Calculated properties

Formula & Space group & Case & Theory & Remark & Result \\
\hline
the second transition state in the aqueous cleavage of the Al-N bond of Al(NH2)2(NH3)-NHAl(NH2)2(NH3) (a cluster model of AlN) by H3PO4 & - & 3 further explicit waters, etchant at 1 mol/L, a path on which the metal first binds the new group; at this point: Al-N breaks & ωB97M-V/SMD//B3LYP-D4 & - & Wiberg bond index (WBI) for the Al-N bond to the departing group 0.07; IAO net charge q(Al) of the central atom 1.44 e; leaving N atom charge (IAO) -1.07 e \\
α-cristobalite SiO2(101) with 4.9 single silanols per nm² & - & band of the O-H stretch of OH bonded to Ga (2 modes per cell) at the reacting site before the step Ga-O-H* + HfCl4 → Ga-O-HfCl3* + HCl (earlier: GaMe3 binds at O-H and loses Me as CH4, then H2O replaces the grafted group's Me with OH, releasing CH4 (twice)), 1.6 nm² cell & PBEsol & another conformer than in r2SCAN+rVV10 & average bond length for the stretching mode 0.971 angstrom \\
ferroelectric LiNbO3 & R3c & vanadium (V, which isn't a vacancy) on Nb's site & DD-RSH-CAM & less sure for a partly filled d or f shell; a charge may not be stable; the carriers may be the host's own; this method missed its lab check & charge-state transition level (3+/4+) referenced to the VBM 2.04 eV; charge-state transition level (3+/4+) under the CBM 4.15 eV; charge-state transition level (2+/3+) referenced to the VBM 2.11 eV; charge-state transition level (2+/3+) under the CBM 4.09 eV \\
reaction Cu(hfac)2(g) + 3 (CH3)3CNH2(g) → Cu(s) + Hhfac(g) + 3 CH3C(CH2)CH3(g) + 3 HCN(g) + 2 CO(g) + 6 HF(g) & - & Hhfac: hexafluoroacetylacetone (enol), hfac: hexafluoroacetylacetonate & ωB97M(2) with measured sublimation enthalpies & the same calculation in ωB97M-V missed its lab check & ΔH$_{rxn}$(298 K) 4.33 eV \\
the aqueous cleavage of the Si-Si bond of SiF3-SiH2OH (a cluster model of silicon) by F⁻ & - & 3 further explicit waters, etchant at 1 mol/L, associative path & ωB97M-V/SMD//B3LYP-D4 & this method missed its lab check & gas-phase electronic energy component of the Gibbs free energy of activation at 25 °C 106.7 kJ mol⁻¹; continuum solvation contribution to ΔG‡ at 25 °C -32.0 kJ mol⁻¹; zero-point energy contribution to the Gibbs free energy of activation at 25 °C 0.3 kJ mol⁻¹; thermal enthalpy component of the free energy barrier at 25 °C -4.9 kJ mol⁻¹; entropy correction (-TΔS) to the Gibbs activation energy at 25 °C 9.7 kJ mol⁻¹ \\
reaction Hf(MeCp)* → Hf* + (MeCp)* on Hf/N-terminated HfN(100) & - & - & RPBE//rev-vdW-DF2 & this method puts whole depositions too far uphill & energy change of the surface reaction, each species adsorbed on its own 1.81 eV \\
polar orthorhombic (space group No. 29) Hf$_{0.5}$Zr$_{0.5}$O$_{2}$ with Sr on 3.12% of cation sites, compensating V_O on 1.56% and uncompensated V_O on 1.56% of O sites & - & zero external stress, one Zr$_{16}$Hf$_{15}$SrO$_{62}$ SQS supercell, one domain, index 1 for the long axis and 3 for the polar axis, pointing along P relative to fluorite & LDA & not checked against measurements & elastic constant C$_{44}$ 83 GPa; elastic constant C$_{55}$ 85 GPa; elastic constant C$_{66}$ 120 GPa \\
Si(NH$_{2}$)$_{3}$(OSi(OH)$_{3}$) + H$_{2}$O → Si(OH)(NH$_{2}$)$_{3}$ + Si(OH)$_{4}$ (in water) & - & 1 M undissociated species in pure water, implicit solvent only & PBE0-D3(BJ)/SMD//B3LYP-D4 & checked against only a few measurements & free energy of reaction ΔG$_{r}$ (T = 25 °C) 9.6 kJ mol⁻¹ \\
gallium nitride & - & complex of an As substitutional on N and a Fe substitutional on Ga, charge +2, spin 5/2, about Cs symmetry, nucleus: Ga with 4 N at 1.93 to 1.96 Å, 3.29 Å from the atom with the most spin, mean of 2 alike & HSE06 & a state with opposed spins is lower; not HSE06's ground state; the isotropic part lacks core polarization & gallium-69 hyperfine parameter along the principal axis of weakest coupling 4.63 MHz; middle principal value of A(⁶⁹Ga) by magnitude 5.16 MHz; ⁶⁹Ga principal hyperfine coupling constant (largest in magnitude) 8.43 MHz \\
silicon carbide & F-43m, #216 & relaxed [100] tensile loading at a fixed hydrostatic pressure of −2 GPa, stress and strain measured from equilibrium at that pressure & r²SCAN & - & σ$_{true}$ at 30% tensile strain 92.2 GPa; σ$_{true}$ at 32.5% tensile strain 94.3 GPa; σ$_{true}$ at 35% tensile strain 94.8 GPa; σ$_{true}$ at 37.5% tensile strain 93.5 GPa; σ$_{true}$ at 40% tensile strain 90.9 GPa \\
germanium & - & Sb–vacancy pair, at the measured lattice, charge -2, spin 1/2, about Cs symmetry, nucleus: Sb with 3 Ge at 2.64 to 2.65 Å, part of the defect, 3.37 Å from the atom with the most spin & DD-PBE0 on HSE06 geometries & probably depends on the cell's size & e²qQ/h for ¹²¹Sb 152 MHz; spin-up minus spin-down electron count in the atom's Voronoi cell 0.007 electrons \\
amorphous In-Ga oxide (In:Ga = 1:2) & - & Ga atom (bonded to 4 O; 2.78 Å from the defect) at interstitial H (charge -1; as a hydroxyl; nearest metals Ga at 2.5 Å, In at 2.6 Å, Ga at 2.8 Å, In at 2.9 Å and Ga at 2.9 Å) & LAK on r²SCAN geometries & such values missed their lab check; a learned potential made the glass; metals trap two of the electrons, and in HSE06 such forms are almost never as stable as charge +1; includes a lasting rearrangement of the glass; the sign means little, as η is near 1 & C_Q(⁷¹Ga) -11.1 MHz \\
missing oxygen atom near the interface of o-HfO$_{2}$(100) on a-SiO$_{2}$ & - & 5.8 Å into the orthorhombic HfO2 from interface 1, total charge 0, reaction: among the atoms of the O vacancy + H2, a step that breaks Hf-H and forms Hf-H and Hf-H & HISS & one path at one site in one model; a more direct path may be much lower; a doubtful saddle; no saddle lies above both ends; not checked against measurements & relative energy of the transition state (zero: separated neutral site and H$_{2}$ gas molecule) -0.42 eV \\
In-Ga-Zn oxide (amorphous, 1:3:6 metal atomic ratio) & - & O atom (bonded to 1 In and 3 Zn at 1.95 to 2.09 Å), non-defective cell, melt-quench realization 6 & r²SCAN with semicore states & such values missed their lab check; a learned potential made the glass & ¹⁷O quadrupolar coupling constant C_Q -2.85 MHz \\
niobium nitride & P-6m2, #187 & Cr at an interstitial site & PBEsol on r²SCAN geometries & not checked against measurements & Cr defect formation energy (reference: elemental bulk Cr) 7.59 eV \\
non-crystalline Ga$_{2}$O$_{3}$ & - & Ga atom (neighbours O at 1.84, 1.89, 1.91, 1.94 and 2.12 Å; nearest metal Ga at 2.84 Å; 1.95 Å from the defect) at an O vacancy (charge +2; the missing O was bonded to 3 Ga; nearest metals Ga at 1.9 Å, Ga at 1.9 Å, Ga at 2.0 Å, Ga at 3.1 Å and Ga at 3.2 Å) & LAK ΔSCF on r²SCAN geometries & not checked against measurements; a learned potential made the glass; without the cell's charged background, about 0.2 eV higher per unit of positive charge & Ga 2p core-level shift (CLS) from the mean Ga binding energy in the pristine film 0.38 eV \\
rutile (titanium dioxide) & - & complex of a Ga substitutional on Ti and H at an interstitial site, charge -1, spin 1/2, about C1 symmetry, nucleus: O with 3 Ti at 1.89 to 2.04 Å, 2.04 Å from the atom with the most spin & r²SCAN on HSE06 geometries & - & oxygen-17 quadrupole coupling constant (QCC) 1.20 MHz; spin-up minus spin-down electron count in the atom's Voronoi cell 0.010 electrons \\
V_As+F near the interface of Al$_{2}$O$_{3}$ and As-terminated In$_{0.5}$Ga$_{0.5}$As(001) & - & 1.1 Å deep in In$_{0.5}$Ga$_{0.5}$As, interface 1, top As-terminated In$_{0.5}$Ga$_{0.5}$As(001)/Al$_{2}$O$_{3}$ interface & r²SCAN & one site in one model; one charge is only metastable; the same calculation in HSE06 missed its lab check & defect transition level (+2/+1) above E$_{V}$ of In$_{0.5}$Ga$_{0.5}$As 0.46 eV; defect transition level (+2/0) above E$_{V}$ of In$_{0.5}$Ga$_{0.5}$As 0.29 eV \\
HCl* → Cl* + H* on Mo$_{3}$Si(110), Si termination, C precoverage 8.9 nm⁻² & - & lateral cell area: 1.35 nm² & r²SCAN+rVV10//rev-vdW-DF2 & not checked against measurements; the surface itself rearranges; may include a further rebuilding of the surface & energy change of the surface reaction, each species adsorbed on its own -1.83 eV \\
rhombohedral LaAlO3 & R-3c & Sr on La's site next to interstitial H, in its lowest form at each charge & r²SCAN & rough, as the host's stress is far from linear; depends on the cell's size; not checked against measurements & relaxation volume ΔV$_{rel}$ of the 0 charge state 3.0 Å³; formation energy sensitivity to equibiaxial tensile strain in the (001) plane for the defect with charge 0, ∂E$_{form}$/∂ε 59 meV/%; strain sensitivity of the defect formation energy under [100] uniaxial tensile stress, signed minimum over orientations (q = 0) 0 meV/%; strain derivative of the defect formation energy for uniaxial stress along [100] (tensile strain positive), charge state 0, maximum over defect orientations 27 meV/% \\
aqueous conversion of [Hg(C5H7O2)(H2O)3]⁺ (roughly seesaw, singlet, ligand bound by 1 C) to [Hg(C5H7O2)(H2O)]⁺ (linear, singlet, ligand bound by 1 C) & - & balanced by liquid water; ligand, in any protonation state: acetylacetonate & ωB97M-V/SMD//B3LYP-D4 with no outer waters & not checked against measurements & Gibbs energy change under standard-state conditions at 25 °C -3.6 kJ mol⁻¹ \\
tin dioxide & P4$_{2}$/mnm, #136 & rutile-type structure, shear on (110) along [001], other stresses relaxed & RPBE & the same calculation in r2SCAN missed its lab check & ideal shear strength (first maximum of the true stress) 16.0 GPa \\
CHCHCCHCC_ads on iridium (100) & - & - & RPBE//rev-vdW-DF2 & the same calculation in rev-vdW-DF2 missed its lab check & ΔE$_{form}$ (ref. CH$_{4}$(g) and H$_{2}$(g)) 7.42 eV \\
excess B atom in non-crystalline MoN & - & largest interstitial voids as initial sites, relaxed, arithmetic mean over sites & PBEsol on r²SCAN geometries & the same calculation in r2SCAN missed its lab check; a learned potential made the glass; single hops understate the barrier to diffusion & lowest hopping barrier (single jump) 1.04 eV; E$_{sol}$ at the saddle point of the easiest hop, referenced to bulk B 0.60 eV \\